GGA-PBEsol run on iridium gallium germanide IrGaGe₂ (Cmcm), (110) facet, 3.6 Å film finished: E_surf = 1.04 J/m²
SevenNet-l3i5 (machine-learned potential) run on CoPt (I41/amd), (110) surface, 9.2 Å film finished: E_surf = 2.45 J/m²
PET-OMat-S (machine-learned potential) run on Li-Ti-Fe-Pt compound LiTiFePt (F4̄3m), (110) facet, 4.2 Å film finished: E_surf = 1.51 J/m²
r2SCAN+D3(BJ)-ATM run on Sr-Ag-Al compound Sr₂AgAl (P2₁/m), (010) facet, 9.3 Å film finished: E_surf = 0.74 J/m²
HSE run on In₂S₂Se(001) surface (C2/c), 6.0 Å film finished: E_surf = 0.22 J/m²
r2SCAN+D4 run on Ba-Au-Cu compound Ba₂AuCu (R3m), (112̄0) facet, 6.8 Å film finished: E_surf = 0.58 J/m²
MACE-MPA-0 (machine-learned potential) run on Pd-In compound PdIn₂ (Fm3̄m), (111) facet, 11.0 Å film finished: E_surf = 0.61 J/m²
SevenNet-l3i5 (machine-learned potential) run on Fe-Pt-Pd-Ni compound Fe₂PtPdNi₂ (P4/mmm), (110) facet, 3.7 Å film finished: E_surf = 1.66 J/m²
GGA-PBEsol run on CsIF(001) surface (I4/mmm), 10.5 Å film finished: E_surf = 1.02 J/m²
GGA-PBEsol run on Mg-Rh-Pt-Au compound Mg₄Rh₂PtAu (R3̄m), (101̄0) facet, 5.1 Å film finished: E_surf = 1.75 J/m²
PET-OMat-S (machine-learned potential) run on double perovskite strontium copper tungstate(100) surface, 8.0 Å film finished: E_surf = 0.86 J/m²
HSE run on Ba-Sr-In compound BaSrIn (F4̄3m), (110) facet, 14.4 Å film (remark: doubtful: it includes the strain energy of another functional's geometry) finished: E_surf = 0.41 J/m²